Calculated properties

| Crystal | Space group | System | Method | Result |
|---|---|---|---|---|
| ZrRhPdAl | I-4m2 | - | HSE | D(E) averaged from about 0.2 eV below to about 0.2 eV above EF 0.190 states/eV per atom; ⟨vF⟩ 3.819 10⁵ m/s |
| BaHfRuAs2 | I-4m2 | - | optB86b-vdW | D(E) averaged from about 0.2 eV below to about 0.2 eV above EF 0.538 states/eV per atom |
| Pt3PdSi2 | No. 8 | - | r²SCAN+rVV10 | D(E) averaged from about 0.2 eV below to about 0.2 eV above EF 0.446 states/eV per atom |
| AuNiTe2 | No. 166 | fixed AgNiTe2 cell | TM | D(E) averaged from about 0.2 eV below to about 0.2 eV above EF 0.639 states/eV per atom; ⟨vF⟩ 6.317 10⁵ m/s |
| TiCo4Cu3 | No. 139 | fixed TiCo4Al3 cell | SOGGA | D(E) averaged from about 0.2 eV below to about 0.2 eV above EF 1.077 states/eV per atom; DOS spin polarization near EF -73.96 %; highest spin moment of any atom 0.897 Bohr magnetons |
| AgCuAl2 | No. 25 | fixed AgCuZn2 cell | HSE | D(E) averaged from about 0.2 eV below to about 0.2 eV above EF 0.157 states/eV per atom; ⟨vF⟩ 7.811 10⁵ m/s |
| Pd3TeS3Se2 | No. 8 | fixed Pt3TeS3Se2 cell | HSE06+D3(BJ) | D(E) averaged from about 0.2 eV below to about 0.2 eV above EF 0.285 states/eV per atom |
| RuCoAl | Cmcm | +1.6% biaxial strain in the (001) plane | HSE12 | D(E) averaged from about 0.2 eV below to about 0.2 eV above EF 0.229 states/eV per atom; DOS spin polarization near EF -1.03 %; highest spin moment of any atom 2.344 Bohr magnetons; strain energy 7.502 meV atom⁻¹; average in-plane stress (σxx + σyy)/2 (tensile > 0) 5.631 GPa |
| SrZn2GaGe | No. 107 | - | r²SCAN | D(E) averaged from about 0.2 eV below to about 0.2 eV above EF 0.229 states/eV per atom; polarization-averaged intraband plasma energy 4.931 eV; basal-plane Drude plasma energy ħω_p 5.469 eV; bare c-axis plasma frequency ωp,c 3.622 eV; (ρλ)_avg over directions 18.88 10⁻¹⁶ Ω m²; ρλ perpendicular to the c-axis 15.75 10⁻¹⁶ Ω m² |
| Sc4InSiC2 | No. 187 | - | r²SCAN | D(E) averaged from about 0.2 eV below to about 0.2 eV above EF 0.371 states/eV per atom |
| Hf2AlC | No. 166 | fixed Hf2GaC cell | r²SCAN | D(E) averaged from about 0.2 eV below to about 0.2 eV above EF 0.256 states/eV per atom; ⟨vF⟩ 6.616 10⁵ m/s |
| dihafnium silicide | No. 140 | -2% uniaxial strain parallel to [110] | r²SCAN+SOC | D(E) averaged from about 0.2 eV below to about 0.2 eV above EF 0.366 states/eV per atom; strain energy 5.840 meV atom⁻¹; tension-positive uniaxial stress -5.081 GPa |
| Ag2B | No. 164 | - | GGA-PBEsol | D(E) averaged from about 0.2 eV below to about 0.2 eV above EF 0.262 states/eV per atom; polarization-averaged intraband plasma energy 7.234 eV; basal-plane Drude plasma energy ħω_p 7.939 eV; bare c-axis plasma frequency ωp,c 5.563 eV; (ρλ)_avg over directions 10.03 10⁻¹⁶ Ω m²; ρλ perpendicular to the c-axis 8.123 10⁻¹⁶ Ω m² |
| IrRu | No. 59 | - | r²SCAN+rVV10 | D(E) averaged from about 0.2 eV below to about 0.2 eV above EF 0.855 states/eV per atom; polarization-averaged intraband plasma energy 9.690 eV; (ρλ)_avg over directions 4.169 10⁻¹⁶ Ω m² |
| BaRu2AsP | No. 107 | - | rSCAN | D(E) averaged from about 0.2 eV below to about 0.2 eV above EF 0.340 states/eV per atom |
| KLiHgF6 | No. 149 | - | HSEsol | D(E) averaged from about 0.2 eV below to about 0.2 eV above EF 0.914 states/eV per atom |
| ZrTa2Ru | No. 99 | - | HSE | D(E) averaged from about 0.2 eV below to about 0.2 eV above EF 0.487 states/eV per atom; ⟨vF⟩ 6.592 10⁵ m/s; Hill shear modulus 91.27 GPa; Young's modulus E in the Hill approximation 236.8 GPa; single-crystal elastic constant C11 336.8 GPa; single-crystal elastic constant C12 148.5 GPa |
| Ti2CGe MAX phase | P63/mmc | +1.5% biaxial strain in the (10-10) plane, other dimensions held | r²SCAN+D3(BJ)-ATM | D(E) averaged from about 0.2 eV below to about 0.2 eV above EF 0.401 states/eV per atom; strain energy 7.609 meV atom⁻¹; average in-plane stress (σxx + σyy)/2 (tensile > 0) 5.901 GPa |
| Ru5Rh | P-62m | - | r²SCAN | D(E) averaged from about 0.2 eV below to about 0.2 eV above EF 0.793 states/eV per atom; polarization-averaged intraband plasma energy 6.785 eV; basal-plane Drude plasma energy ħω_p 6.458 eV; bare c-axis plasma frequency ωp,c 7.394 eV; (ρλ)_avg over directions 6.240 10⁻¹⁶ Ω m²; ρλ perpendicular to the c-axis 6.997 10⁻¹⁶ Ω m² |
| Ta2NbPt | No. 123 | - | HSE | D(E) averaged from about 0.2 eV below to about 0.2 eV above EF 0.706 states/eV per atom; ⟨vF⟩ 3.895 10⁵ m/s |
| MgLuCu3Ag | No. 160 | - | optB86b-vdW | D(E) averaged from about 0.2 eV below to about 0.2 eV above EF 0.494 states/eV per atom |
| beta-Sn | I41/amd | +2.4% biaxial strain in the (100) plane, other dimensions held | HSE | D(E) averaged from about 0.2 eV below to about 0.2 eV above EF 0.438 states/eV per atom; ⟨vF⟩ 13.77 10⁵ m/s |
| Sc2SiS | No. 166 | - | HSE | D(E) averaged from about 0.2 eV below to about 0.2 eV above EF 0.190 states/eV per atom; ⟨vF⟩ 6.067 10⁵ m/s; Hill shear modulus 49.78 GPa; Young's modulus E in the Hill approximation 124.8 GPa; single-crystal elastic constant C11 132.4 GPa; single-crystal elastic constant C12 55.29 GPa |
| AuSn2 | No. 166 | - | LDA+SOC | D(E) averaged from about 0.2 eV below to about 0.2 eV above EF 0.384 states/eV per atom; ⟨vF⟩ 9.808 10⁵ m/s |